compound, space group, method, remark, average volume per atom [A^3/atom]
InGeCrF6, P3, r2SCAN+rVV10, doubtful, 16